With LAK on r2SCAN geometries, we obtain for an O atom (bonded to 1 In, 1 Ga and 1 Zn; 3.18 Å from the defect) at an O vacancy holding one H (charge +1; as H on metal; the missing O was bonded to 2 Ga and 1 Zn; nearest metals Ga at 1.9 Å, Zn at 2.4 Å, Ga at 2.9 Å, Ga at 3.0 Å and In at 3.5 Å) in InGaZnO4 (amorphous) (remark: such values missed their lab check; a learned potential made the glass) a ¹⁷O C_Q of 5.87 MHz.